First-principles data

| Compound | Symmetry | System | Method | net magnetic moment μ [Bohr magnetons per atom] |
|---|---|---|---|---|
| Mg3DyY2ZnSi2 | Amm2, No. 38 | - | DFT (PBEsol) | 0.50 |
| RuInI6 | C2, No. 5 | two-dimensional (2D) nanosheet, layer number N = 1 | PBEsol+SOC | 0.12 |